formula	symmetry	case	theory	remark	result
C36 MgNi2	P63/mmc	neutral Ni vacancy, Ni-rich	DFT (r2SCAN)	-	defect formation energy 1.3 eV
ZnAl2Te4 (zinc aluminum telluride)	#82	(100) surface plane	r2SCAN+rVV10	about 0.4 eV less on a face of like energy	electron affinity at the semilocal level 4.05 eV; semilocal IP 6.12 eV
Cu3 I1 S1	#62	-	r2SCAN+rVV10	-	net spin moment 0.0 Bohr magnetons per atom
Nb3Sb5O15	Pnc2	(100) surface	r2SCAN+rVV10	the crystal distorts in a learned potential	electron affinity at the semilocal level 2.35 eV; semilocal IP 4.36 eV
Mg1 Ru3 V2	#123	-	DFT (r2SCAN)	-	volumetric mass density 8.55 g/cm^3; decomposition energy ΔEd (compound minus competing phases) -37 meV per atom; E_coh 5.35 eV/atom; density of states at the Fermi energy 0.44 per eV per atom
Cd2 Se1 Te2 Zn1	#36	As(Cd)	the study of a defect in HSE06 (with r2SCAN's lattice and size correction)	-	donor level below the CBM (HSE06) 0.34 eV; EA − E_VBM of the defect (HSE06) 1.42 eV; depth of the deepest CTL from the closest band edge (HSE06 hybrid functional) 0.34 eV
La3YO	Pm-3m	(100) surface	r2SCAN+rVV10	-	surface energy σ 1.0 J m⁻²
Cs2Co3S4	Ibam	-	DFT (r2SCAN)	-	compression modulus 34 GPa